Q: What does ωB97M-V//ωB97X-D3(BJ) give for the gas-phase dissociation GaMe2(dmp) → GaMe(dmp) + CH3 (dmp: 3-dimethylaminopropyl) (remark: not checked against measurements)?
A: The BDE(0 K) is 3.35 eV.

Task: estimate the PBE0-D3(BJ)//ωB97X-D3(BJ) result for the gas-phase dissociation Rh(N2) → Rh + N2 (remark: not checked against measurements; a ground state's spin is unsure; an atom's spin-orbit lowering may be too small).
Answer: BDE(0 K) 0.88 eV

Q: What does r²SCAN-D4//ωB97X-D3(BJ) give for Co(CO)3(NO) → Co(CO)3 + NO (gas phase) (remark: not checked against measurements)?
A: The BDE(0 K) is 2.62 eV.

Q: What does B2GP-PLYP-D3(BJ)//ωB97X-D3(BJ) give for BH(OH)2 → BH(OH) + OH (gas phase) (remark: not checked against measurements)?
A: The BDE(0 K) is 6.31 eV.

Q: What does B2GP-PLYP-D3(BJ)//ωB97X-D3(BJ) give for the unimolecular decomposition of AlHFCl(g) to AlHF(g) and Cl(g) (remark: not checked against measurements)?
A: The BDE(0 K) is 5.03 eV.

Q: What does PBE0-D3(BJ)//ωB97X-D3(BJ) give for SiCl2(OSiH3) → SiCl2 + SiH3O (gas phase) (remark: not checked against measurements)?
A: The BDE(0 K) is 3.79 eV.

Task: estimate the PBE0-D3(BJ)//ωB97X-D3(BJ) result for the unimolecular decomposition of HfF3Cl(g) to HfF3(g) and Cl(g) (remark: not checked against measurements).
Answer: BDE(0 K) 5.23 eV

Task: estimate the PBE0-D3(BJ)//ωB97X-D3(BJ) result for Hf(NH2)2 → Hf(NH2) + NH2 (gas phase) (remark: not checked against measurements; the spin-orbit correction may lower a closed shell slightly too much).
Answer: BDE(0 K) 4.35 eV

Task: estimate the r²SCAN-D4//ωB97X-D3(BJ) result for the gas-phase dissociation AlCl(NCO) → AlCl + NCO (remark: not checked against measurements).
Answer: BDE(0 K) 3.39 eV

Q: What does ωB97M-V//ωB97X-D3(BJ) give for the gas-phase dissociation Al(OAc)2 → Al(OAc) + OAc (remark: not checked against measurements)?
A: The BDE(0 K) is 3.72 eV.

Task: estimate the B2GP-PLYP-D3(BJ)//ωB97X-D3(BJ) result for the gas-phase dissociation AlCl2(OPh) → AlCl2 + OPh (remark: not checked against measurements; spin-contaminated).
Answer: BDE(0 K) 4.29 eV

Q: What does ωB97M-V//ωB97X-D3(BJ) give for the gas-phase dissociation GeCl3(OtBu) → GeCl2(OtBu) + Cl (remark: not checked against measurements)?
A: The BDE(0 K) is 3.86 eV.

Q: What does CCSD(T)//ωB97X-D3(BJ) give for the unimolecular decomposition of SiFClI2(g) to SiFClI(g) and I(g) (remark: not checked against measurements)?
A: The BDE(0 K) is 3.05 eV.

Task: estimate the B2GP-PLYP-D3(BJ)//ωB97X-D3(BJ) result for the gas-phase dissociation SiMe2Cl2 → SiMeCl2 + CH3 (remark: not checked against measurements).
Answer: BDE(0 K) 3.90 eV

Task: estimate the B2GP-PLYP-D3(BJ)//ωB97X-D3(BJ) result for the unimolecular decomposition of TiI3(g) to TiI2(g) and I(g) (remark: not checked against measurements).
Answer: BDE(0 K) 3.04 eV

Task: estimate the ωB97M-V//ωB97X-D3(BJ) result for the gas-phase dissociation CuF(NH2) → CuF + NH2 (remark: not checked against measurements; the double hybrid and the other functionals disagree).
Answer: BDE(0 K) 2.58 eV

Q: What does ωB97M-V//ωB97X-D3(BJ) give for the gas-phase dissociation NEtMe → NEt + CH3 (parent molecule: ethylmethylaminyl radical) (remark: not checked against measurements)?
A: The BDE(0 K) is 3.15 eV.

Task: estimate the B2GP-PLYP-D3(BJ)//ωB97X-D3(BJ) result for the gas-phase dissociation SiH3(StBu) → SiH3 + StBu (remark: not checked against measurements).
Answer: BDE(0 K) 3.56 eV

Task: estimate the B2GP-PLYP-D3(BJ)//ωB97X-D3(BJ) result for the gas-phase dissociation NMe2 → NMe + CH3 (parent molecule: dimethylaminyl radical) (remark: not checked against measurements).
Answer: BDE(0 K) 2.98 eV

Q: What does CCSD(T)//ωB97X-D3(BJ) give for the gas-phase dissociation AlCl2(NMe2) → AlCl2 + NMe2 (remark: not checked against measurements)?
A: The BDE(0 K) is 4.08 eV.

Q: What does CCSD(T)//ωB97X-D3(BJ) give for the unimolecular decomposition of SiCl2(NH3)(g) to SiCl(NH3)(g) and Cl(g) (remark: not checked against measurements)?
A: The BDE(0 K) is 4.43 eV.

Q: What does r²SCAN-D4//ωB97X-D3(BJ) give for the fragmentation of NiF into nickel and fluorine atoms in the vapor phase (remark: not checked against measurements; an electronic state is unsure)?
A: The BDE(0 K) is 4.38 eV.

Q: What does ωB97M-V//ωB97X-D3(BJ) give for the gas-phase dissociation AlMe2(GeH3) → AlMe(GeH3) + CH3 (remark: not checked against measurements)?
A: The BDE(0 K) is 3.54 eV.

Q: What does PBE0-D3(BJ)//ωB97X-D3(BJ) give for the gas-phase dissociation SiH(OMe) → SiH + OCH3 (remark: not checked against measurements)?
A: The BDE(0 K) is 4.41 eV.